When one impact of a neutral 25 eV Ar atom on clean (100) surface of silicon with buckled dimers in a p(2×2) arrangement (incident at 75° from the normal, on a line that passes 1.56 Å from Si at the top and 1.55 Å from Si 0.7 Å below the top, slab at 0 K, at the moment of the greatest force on the projectile) is calculated with r2SCAN (remark: not checked against measurements; one trajectory, not a mean), the potential energy relative to the slab at rest and the projectile at infinity is 2.98 eV. We ran RPBE at r²SCAN's lattice on a nearest-neighbor Y_Hf–N_O pair in HfO2 (hafnium oxide) (Pca2_1, #29) (charge state +2, 3-fold coordinated O site, C1 symmetry) and found that its ⟨d(N–O)⟩ over 2 O neighbors of the defect N is 1.481 Å. When Sb_4/1T-PtSe2 (monolayer) (most stable structure located, not reacted with the substrate) is calculated with HSE06+D3(BJ)//r²SCAN+rVV10 (remark: the same calculation in r2SCAN+rVV10 missed its lab check), the binding energy per atom relative to free atoms (positive = bound) is 2.57 eV and the binding energy relative to separate adsorbed clusters of 2 and 2 atoms (positive if bound) is 2.81 eV. We ran transition-state theory on r²SCAN+rVV10 on the reaction B(CH3)3(g) → B(CH3)2* + CH3* (dissociative adsorption) at the two atoms of one dimer (bare C and bare C) on diamond(001)-2×1 with the rest of the surface covered by H (1.01 nm² supercell) (remark: this method missed its lab check on barriers) and found that its base-10 logarithm of the per-site rate (s⁻¹, per free site) of barrier crossing from the gas at 1 Torr and 700 °C is -2.6, its base-10 logarithm of the per-site rate (s⁻¹, per free site) of barrier crossing from the gas at 1 Torr and 900 °C is -2.3, its base-10 logarithm of the per-site rate (s⁻¹, per free site) of barrier crossing from the gas at 1 Torr and 1100 °C is -2.0, its log₁₀ of the first-order rate constant for reaction from the adsorbed state, in s⁻¹, at 700 °C is 6.8 and its log₁₀ of the first-order rate constant for reaction from the adsorbed state, in s⁻¹, at 900 °C is 7.4.